Computed values

When cubic Li4Br3Cl (No. 221) (gap: HSE06, wavelength: 193, thickness: 500) is calculated with r2SCAN+rVV10 with independent particles and HSE06's gap, at 193 nm, the refractive index at 193 nm (for photon energies below the direct gap) is 2.30 and the optical birefringence at λ = 193 nm (provided ħω is below the direct bandgap) is 0.000. When orthorhombic Cs2RbAgTe2 (No. 63) is calculated with r2SCAN, the total magnetic moment per atom is 0.00 Bohr magnetons per atom.